At the RPBE//rev-vdW-DF2 level, the reaction Rh(CH2CHCHCH2)(Cp)* + O* → Rh(cyclo[CCHCHCHCH])(CH2CHCHCH2)* + OH* on Rh(100) (remark: an adsorbate's ring lies on the surface, and has nearly left its metal; a lower path, on which other bonds change too, may exist) shows an activation barrier with respect to the separately adsorbed reactants of 1.58 eV.